DFT results

1. gaseous LaH(OEt)2, name: diethoxohydridolanthanum: ωB97M-V//ωB97X-D3(BJ) La 6s contribution to the orbital occupied by the extra electron at the optimized anion geometry 40 %, La 5d contribution to the orbital occupied by the extra electron at the optimized anion geometry 21 %, contribution from outside the free atoms' occupied shells to the extra electron's orbital in the optimised anion 35 %, √⟨r²⟩ of the excess-electron orbital at the anion's equilibrium structure 3.1 angstrom